Calculated properties

Compound & Space group & Method & Cell volume per atom [Å³ per atom] \\
\hline
Ru$_{2}$Co$_{3}$Ni$_{5}$ & P$\bar{6}$m2 & PBE & 11.6 \\